Simulation summary

Compound & System & Method & Remark & Quadrupole coupling C_Q of ¹⁷O [MHz] \\
\hline
a-InGaZnO (In:Ga:Zn = 4:2:3) & O atom (bonded to 2 In and 2 Zn at 2.02 to 2.24 Å), melt-quench model no. 4, without defects & r2SCAN with semicore states & such values missed their lab check; a learned potential made the glass; the sign means little, as η is near 1 & -2.62 \\
amorphous In-Ga-Zn oxide (In:Ga:Zn = 10:1:1) & O atom (bonded to 4 In at 2.12 to 2.52 Å), defect-free, quenched sample 4 & LAK on r2SCAN geometries & such values missed their lab check; a learned potential made the glass & 1.10 \\